{"compound": "the transition state of the gas-phase oxidative addition PtCl2(CO)2 + Cl2 → PtCl4(CO)2", "system": "singlet path", "method": "ωB97X-D3(BJ)", "remark": "spin-contaminated", "breaking-bond distance r(Cl–Cl) [Å]": 2.32, "Mayer bond order of the breaking Cl-Cl bond": 0.72, "r(Pt–Cl) for the bond being formed [Å]": 2.65, "Mayer bond order of the incipient Pt···Cl bond": 0.34}